First-principles data

At the PBEsol on rescaled r²SCAN geometries (VASP) level, substitutional Ag solute on the Cd site at the (0001) deformation fault (I2) in cadmium selenide (P63mc) (charge state -1, relative to its bulk site on the lower-energy side of the polar fault) (remark: not checked against measurements; uncertain by about 0.01 eV from the potential step across the fault) shows an E_site at d = 0.4 Å from the fault center (cation-face side, cubic layer) of 0.010 eV, a site energy at 3.1 Å from the fault center toward the anion face (cubic stacking) of 0.038 eV and a segregation energy in a hexagonally stacked layer 4.0 Å from the fault centre towards the cation face of -0.003 eV.